Calculated properties

compound	symmetry	case	theory	remark	result
(010)-oriented Sc$_{2}$NiAs surface	Amm2, #38	9.1 Å slab	r2SCAN meta-GGA	-	electronic density of states near the Fermi level (within about 0.2 eV) 0.832 states/eV per atom
(110)-oriented Sc$_{5}$Ir$_{4}$Pd surface	P4/mmm, #123	6.7 Å slab	HSE06 hybrid DFT	-	calculated bandgap energy 0.0 eV
Pt2CuAl	I4/mmm	Sn substituting for Al, 1 in 8	mBEEF	doubtful: it includes the strain energy of another functional's geometry	substitution energy E$_{sub}$ 1.9 eV
Pd$_{2}$Si	P31m, #157	Al$_\text{Pd}$ defect (4-fold site), on 1 of 18 sublattice sites	rev-vdW-DF2	-	electronic density of states near the Fermi level (within about 0.4 eV) 0.206 states/eV per atom
Ba3ZrFe2O9	P-3m1	Ca substituting for Ba (site 2 of 2), 1 in 9	r²SCAN+rVV10	doubtful: the cells may differ in a second way, such as a distortion that only some of them made, so their differences needn't come from the stated change	substitution energy E$_{sub}$ 0.3 eV
low-cristobalite BeF$_{2}$	-	F$_\text{i}^{0}$ defect, 48-atom host supercell	DFT (PBEsol)	-	calculated widest DOS gap near the Fermi level E$_{F}$ 7.731 eV; calculated E$_{gap}$ (HOMO-LUMO) 0.144 eV
Ge$_{3}$Si$_{7}$	I$\bar{4}$m2, #119	v$_\text{Si}^{0}$ defect (site 2 of 4), supercell size: 50 atoms, chemical potential limit: Si-rich	DFT-LDA	doubtful: it includes the strain energy of another functional's geometry	defect formation enthalpy ΔH$_{f}$ 4.0 eV
Pt2Ni3	I4/mmm	(110) surface, 3.8 Å film	r2SCAN meta-GGA	-	electron work function 5.3 eV
Ba$_{4}$In$_{2}$O	I4$_{1}$/amd, #141	-	DFT (PBEsol)	-	formation enthalpy -1.0 eV atom⁻¹
Zr2VFe3	R-3m	-	MS-B86bl	doubtful	electronic density of states near the Fermi level (within about 0.4 eV) 0.923 states/eV per atom; spin polarization ratio near the Fermi energy 0.27 %; maximum local spin moment 1.962 μB
SiAsS	P$\bar{1}$, #2	-	HSE06+D3	-	a 4.407 angstrom; b-axis length 5.834 angstrom; c 6.241 angstrom; calculated density 3.127 g/cm³; mean nearest-neighbor separation 2.226 angstrom; average interlayer spacing 5.580 angstrom
InGa$_{3}$P$_{3}$Sb	Pm, #6	Pb$_\text{In}$ defect, on 1 of 4 sublattice sites	DFT (PBEsol)	doubtful	substitution energy E$_{sub}$ 1.3 eV
PdAu2Cu2Zn2	C2/m	(001) surface, 18.8 Å film	r²SCAN+SOC	-	electronic density of states near the Fermi level (within about 0.2 eV) 0.276 states/eV per atom
(110)-oriented Y$_{3}$RhPd$_{2}$InSn$_{2}$ surface	Amm2, #38	5.3 Å slab	AM05	doubtful: it includes the strain energy of another functional's geometry	E$_{surf}$ 1.5 J m-2
(010)-oriented CaAgGe$_{2}$ surface	P2$_{1}$/m, #11	6.4 Å slab	r2SCAN meta-GGA	doubtful	electron work function 3.6 eV
K$_{4}$NaAt$_{5}$	R$\bar{3}$m, #166	Se$_\text{At}$ defect (site 2 of 3), on 1 of 15 sublattice sites	DFT (PBEsol)	-	M$_{tot}$ per cell 1 μB; maximum local spin moment 0.748 μB